At the ωB97M-V//ωB97X-D3(BJ) level, gaseous FeCl2(CO) (name: carbonyldichloroiron) shows an E(cation, optimized) − E(cation, neutral geometry) of -0.24 eV and an energy of the optimised anion relative to the vertically formed anion of -0.68 eV.
At the ωB97M-V//ωB97X-D3(BJ) level, gaseous RhCp(NH3) (name: ammine(cyclopentadienyl)rhodium) shows an E(cation, optimized) − E(cation, neutral geometry) of -0.31 eV.
At the ωB97M-V//ωB97X-D3(BJ) level, gaseous B(OEt) (name: ethoxoboron) shows an E(cation, optimized) − E(cation, neutral geometry) of -0.33 eV.
At the ωB97M-V//ωB97X-D3(BJ) level, gaseous Ir(acac)(cod) (name: (acetylacetonato)(1,5-cyclooctadiene)iridium) shows an E(cation, optimized) − E(cation, neutral geometry) of -0.15 eV.
According to ωB97M-V//ωB97X-D3(BJ), gaseous Ru(allyl)Br(CO)3 (name: (allyl)bromotricarbonylruthenium) has an E(cation, optimized) − E(cation, neutral geometry) of -0.62 eV.
At the ωB97M-V//ωB97X-D3(BJ) level, gaseous SeH(SH) (name: hydrido(sulfanyl)selenium) shows an E(cation, optimized) − E(cation, neutral geometry) of -0.78 eV.
According to ωB97M-V//ωB97X-D3(BJ), gaseous Zr(NHMe)4 (name: tetrakis(methylamido)zirconium) has an E(cation, optimized) − E(cation, neutral geometry) of -0.83 eV.
According to ωB97M-V//ωB97X-D3(BJ), gaseous WSCl3 (name: trichlorosulfidotungsten) has an E(cation, optimized) − E(cation, neutral geometry) of -0.33 eV and an energy of the optimised anion relative to the vertically formed anion of -0.30 eV.
At the ωB97M-V//ωB97X-D3(BJ) level, gaseous GaMe3(NMe3) (name: trimethyl(trimethylamine)gallium) shows an E(cation, optimized) − E(cation, neutral geometry) of -1.05 eV.
According to ωB97M-V//ωB97X-D3(BJ), gaseous 4-FC6H4NH2 (name: 4-fluoroaniline) has an E(cation, optimized) − E(cation, neutral geometry) of -0.42 eV.
At the ωB97M-V//ωB97X-D3(BJ) level, gaseous RhF6 (name: rhodium hexafluoride) (remark: spin-contaminated) shows a cation ΔE_relax (neutral geometry → loosely bound fragments) of -1.27 eV.
At the ωB97M-V//ωB97X-D3(BJ) level, gaseous BrF3 (name: bromine trifluoride) shows an E(cation, optimized) − E(cation, neutral geometry) of -0.30 eV and an energy of the optimised anion relative to the vertically formed anion of -1.76 eV.
According to ωB97M-V//ωB97X-D3(BJ), gaseous Ge(OH)(acac) (name: (acetylacetonato)(hydroxo)germanium) has an E(cation, optimized) − E(cation, neutral geometry) of -0.79 eV and an energy of the optimised anion relative to the vertically formed anion of -0.51 eV.
According to ωB97M-V//ωB97X-D3(BJ), gaseous Ge(OEt)4 (name: tetraethoxygermane) has an E(cation, optimized) − E(cation, neutral geometry) of -0.76 eV.
At the ωB97M-V//ωB97X-D3(BJ) level, gaseous AlMe(OH2) (name: aqua(methyl)aluminium) shows an E(cation, optimized) − E(cation, neutral geometry) of -0.33 eV.
At the ωB97M-V//ωB97X-D3(BJ) level, gaseous WFCl4 (name: tetrachlorofluorotungsten) shows an E(cation, optimized) − E(cation, neutral geometry) of -0.34 eV and an energy of the optimised anion relative to the vertically formed anion of -0.31 eV.
According to ωB97M-V//ωB97X-D3(BJ), gaseous Ta(NEtMe) (name: (ethylmethylamido)tantalum) (remark: a ground state's spin is unsure; not a one-electron transition, so may not be a spectrum's first strong band) has an E(cation//rearranged cation) − E(cation//neutral) of -0.18 eV.
At the ωB97M-V//ωB97X-D3(BJ) level, gaseous VS2 (name: vanadium disulfide) (remark: spin-contaminated) shows an E(cation//rearranged cation) − E(cation//neutral) of -1.55 eV.
At the ωB97M-V//ωB97X-D3(BJ) level, gaseous HfCp2 (name: bis(cyclopentadienyl)hafnium) (remark: a ground state's spin is unsure) shows an E(cation, optimized) − E(cation, neutral geometry) of -0.19 eV.
According to ωB97M-V//ωB97X-D3(BJ), gaseous GaH2(NEt2) (name: (diethylamido)dihydridogallium) has an E(cation, optimized) − E(cation, neutral geometry) of -0.42 eV.
At the ωB97M-V//ωB97X-D3(BJ) level, gaseous SrO (name: strontium monoxide) shows an E(cation, optimized) − E(cation, neutral geometry) of -0.08 eV and an energy of the optimised anion relative to the vertically formed anion of -0.03 eV.
At the ωB97M-V//ωB97X-D3(BJ) level, gaseous WO2(NH2) (name: amidodioxotungsten) shows an E(cation, optimized) − E(cation, neutral geometry) of -0.55 eV and an energy of the optimised anion relative to the vertically formed anion of -0.13 eV.
At the ωB97M-V//ωB97X-D3(BJ) level, gaseous Ru(CO)3(OH2) (name: aquatricarbonylruthenium) shows an E(cation, optimized) − E(cation, neutral geometry) of -0.97 eV and a change in anion energy upon optimization from the neutral structure to loosely bound fragments of -0.62 eV.
According to ωB97M-V//ωB97X-D3(BJ), gaseous InCl2(Me-amd) (name: dichloro(N,N'-dimethylacetamidinato)indium) has an E(cation, optimized) − E(cation, neutral geometry) of -0.34 eV.
According to ωB97M-V//ωB97X-D3(BJ), gaseous IrCp(C2Me2)(CO) (name: (2-butyne)(carbonyl)(cyclopentadienyl)iridium) has an E(cation, optimized) − E(cation, neutral geometry) of -0.65 eV.
At the ωB97M-V//ωB97X-D3(BJ) level, gaseous AlCl(AsH3) (name: (arsine)chloroaluminium) shows an E(cation, optimized) − E(cation, neutral geometry) of -0.77 eV.
At the ωB97M-V//ωB97X-D3(BJ) level, gaseous TiCl(NH2)2 (name: diamidochlorotitanium) shows an E(cation, optimized) − E(cation, neutral geometry) of -0.27 eV.
At the ωB97M-V//ωB97X-D3(BJ) level, gaseous WSCl (name: chlorosulfidotungsten) shows an E(cation, optimized) − E(cation, neutral geometry) of -0.71 eV.
At the ωB97M-V//ωB97X-D3(BJ) level, gaseous Li(allyl) (name: (allyl)lithium) shows an E(cation, optimized) − E(cation, neutral geometry) of -0.39 eV.
At the ωB97M-V//ωB97X-D3(BJ) level, gaseous OsH4 (name: osmium tetrahydride) shows an E(cation, optimized) − E(cation, neutral geometry) of -0.68 eV and an energy of the optimised anion relative to the vertically formed anion of -0.52 eV.
According to ωB97M-V//ωB97X-D3(BJ), gaseous SBr2 (name: sulfur dibromide) has an E(cation, optimized) − E(cation, neutral geometry) of -0.11 eV and an energy of the optimised anion relative to the vertically formed anion of -1.28 eV.
According to ωB97M-V//ωB97X-D3(BJ), gaseous Fe(C4H6)(CO) (name: (butadiene)(carbonyl)iron) (remark: spin-contaminated) has an E(cation, optimized) − E(cation, neutral geometry) of -0.59 eV and an energy of the optimised anion relative to the vertically formed anion of -0.40 eV.